Formula; System; Theory; Mean length of its Zn-O bonds to the surface (before the kick) [Å]; Bader charge of the kicked Zn (before the kick) [e]; Mean Bader charge of the O bonded to it (before the kick) [e]
clean wurtzite ZnO(10-10) surface; recoil ejection of Zn from the surface, PKA: Zn, 3 Zn-O bonds to the surface, depth 0.34 Å below the highest atom, polar angle 50° from the outward normal, random unblocked azimuth, 1.34 nm² cell, 0 K; DFT-r2SCAN; 1.90; 1.22; -1.24